1. 4H-SiC, S at the C position, 4H polytype, charge +1, spin 1/2, on the hexagonal site of C, about Cs symmetry, nucleus: Si with 3 C at 1.84 Å and 1 S at 2.31 Å, with the most spin: HSE (remark: the isotropic part lacks core polarization) smallest-magnitude principal value of the ²⁹Si hyperfine tensor -22.9 MHz, ²⁹Si principal hyperfine coupling constant (intermediate in magnitude) -23.1 MHz, largest-magnitude principal component of A(²⁹Si) -114 MHz